## a-GaZnO (Ga:Zn = 5:1), O atom (bonded to 3 Ga; 2.71 Å from the defect) at an O vacancy holding two H (charge +2; as one H on metal and a hydroxyl; the missing O was bonded to 2 Ga and 1 Zn; nearest metals Ga at 1.8 Å, Ga at 2.1 Å, Zn at 2.5 Å, Ga at 2.9 Å and Ga at 3.1 Å)
r2SCAN results
remark: not checked against measurements; a learned potential made the glass; without the cell's charged background, about 0.2 eV higher per unit of positive charge; with the core hole its sign may differ
initial-state oxygen 1s core-electron binding energy minus its mean value in the film without defects: 0.65 eV
initial-state chemical shift of the O 1s XPS binding energy from the same atom's defect-free value: 0.06 eV

## amorphous In-Zn oxide (In:Zn = 1:5), O atom (bonded to 1 In and 3 Zn; 3.08 Å from the defect) at an O vacancy (charge +2; the missing O was bonded to 4 Zn; nearest metals Zn at 2.1 Å, Zn at 2.4 Å, Zn at 2.5 Å, Zn at 3.1 Å and Zn at 3.2 Å)
r2SCAN results
remark: not checked against measurements; a learned potential made the glass; includes a lasting rearrangement of the glass; without the cell's charged background, about 0.2 eV higher per unit of positive charge; with the core hole its sign may differ
initial-state oxygen 1s core-electron binding energy minus its mean value in the film without defects: 0.14 eV
initial-state chemical shift of the O 1s XPS binding energy from the same atom's defect-free value: -0.15 eV

## a-InGaZnO (In:Ga:Zn = 5:1:3), O atom (bonded to 2 In and 2 Zn; 3.98 Å from the defect) at interstitial H (charge -1; as a hydroxyl; nearest metals Zn at 2.6 Å, Zn at 2.6 Å, In at 2.6 Å, In at 2.6 Å and Ga at 2.7 Å)
r2SCAN results
remark: not checked against measurements; a learned potential made the glass; metals trap two of the electrons, and in HSE06 such forms are almost never as stable as charge +1; includes a lasting rearrangement of the glass; without the cell's charged background, about 0.2 eV higher per unit of positive charge; with the core hole its sign may differ
initial-state oxygen 1s core-electron binding energy minus its mean value in the film without defects: -0.06 eV
initial-state chemical shift of the O 1s XPS binding energy from the same atom's defect-free value: 0.01 eV

## a-GaZnO (Ga:Zn = 1:2), O atom (bonded to 1 Ga and 3 Zn; 2.86 Å from the defect) at an O vacancy holding two H (charge 0; as two H on metals; the missing O was bonded to 1 Ga and 3 Zn; nearest metals Ga at 1.8 Å, Zn at 2.1 Å, Zn at 2.2 Å, Zn at 3.1 Å and Zn at 3.2 Å)
r2SCAN results
remark: not checked against measurements; a learned potential made the glass; includes a lasting rearrangement of the glass; with the core hole its sign may differ
initial-state oxygen 1s core-electron binding energy minus its mean value in the film without defects: 0.29 eV
initial-state chemical shift of the O 1s XPS binding energy from the same atom's defect-free value: -0.30 eV

## a-InGaO (In:Ga = 1:2), O atom (bonded to 1 In and 2 Ga; 3.38 Å from the defect) at interstitial H (charge -1; as H on metal; nearest metals In at 1.8 Å, In at 1.9 Å, Ga at 2.6 Å, Ga at 3.0 Å and Ga at 3.1 Å)
r2SCAN results
remark: not checked against measurements; a learned potential made the glass; usually not the lowest form at this charge; includes a lasting rearrangement of the glass; without the cell's charged background, about 0.2 eV higher per unit of positive charge; with the core hole its sign may differ
initial-state oxygen 1s core-electron binding energy minus its mean value in the film without defects: 0.46 eV
initial-state chemical shift of the O 1s XPS binding energy from the same atom's defect-free value: -0.19 eV

## a-InGaZnO (In:Ga:Zn = 1:3:6), O atom (bonded to 1 Ga and 2 Zn; to 1 In, 1 Ga and 1 Zn without the defect; 1.70 Å from the defect) at an O vacancy (charge +2; the missing O was bonded to 1 Ga and 3 Zn; nearest metals Zn at 2.0 Å, Zn at 2.1 Å, Zn at 2.1 Å, Ga at 2.5 Å and Zn at 3.2 Å)
r2SCAN results
remark: not checked against measurements; a learned potential made the glass; without the cell's charged background, about 0.2 eV higher per unit of positive charge; with the core hole its sign may differ
initial-state oxygen 1s core-electron binding energy minus its mean value in the film without defects: 0.10 eV
initial-state chemical shift of the O 1s XPS binding energy from the same atom's defect-free value: 0.42 eV

## amorphous In-Zn oxide (In:Zn = 1:2), O atom (bonded to 2 In and 2 Zn; 3.50 Å from the defect) at interstitial H (charge +1; as a hydroxyl; nearest metals In at 2.5 Å, In at 2.5 Å, In at 2.6 Å, In at 2.7 Å and In at 3.5 Å)
r2SCAN results
remark: not checked against measurements; a learned potential made the glass; includes a lasting rearrangement of the glass; without the cell's charged background, about 0.2 eV higher per unit of positive charge; with the core hole its sign may differ
initial-state oxygen 1s core-electron binding energy minus its mean value in the film without defects: 0.19 eV
initial-state chemical shift of the O 1s XPS binding energy from the same atom's defect-free value: 0.05 eV

## a-InGaZnO (In:Ga:Zn = 2:3:1), O atom (bonded to 2 In and 1 Zn; 2.28 Å from the defect) at an O vacancy holding one H (charge -1; as H on metal; the missing O was bonded to 2 In and 1 Ga; nearest metals In at 1.6 Å, Ga at 2.4 Å, In at 2.4 Å, Ga at 2.8 Å and Zn at 3.1 Å)
r2SCAN results
remark: not checked against measurements; a learned potential made the glass; metals trap two of the electrons, and in HSE06 such forms are almost never as stable as charge +1; without the cell's charged background, about 0.2 eV higher per unit of positive charge; with the core hole its sign may differ
initial-state oxygen 1s core-electron binding energy minus its mean value in the film without defects: 0.28 eV
initial-state chemical shift of the O 1s XPS binding energy from the same atom's defect-free value: 0.65 eV